Simulation summary

Formula & System & Functional & Remark & Result \\
\hline
splitting of surface-bound SiH$_3$N(CH$_3$)$_2$ into surface-bound SiH$_2$N(CH$_3$)$_2$ and one hydrogen adatom on the Si termination of C54-TiSi$_2$(111) precovered with C$_6$H$_6$ at an areal density of 1.7 nm⁻² & simulation cell of 1.82 nm² in the surface plane & optB88-vdW//rev-vdW-DF2 & the same calculation in rev-vdW-DF2 missed its lab check on clean surfaces' barriers & activation barrier from the adsorbed reactant 0.04 eV \\
gaseous AsH2(hmds) & name: (bis(trimethylsilyl)amino)arsine & PBE0-D3(BJ)//ωB97X-D3(BJ) & not checked against measurements & vertical ionization energy 8.31 eV; adiabatic ionization energy 7.58 eV; adiabatic electron affinity (the anion is in loosely held pieces) 0.13 eV; anion vertical detachment energy (the anion is in loosely held pieces) 2.11 eV \\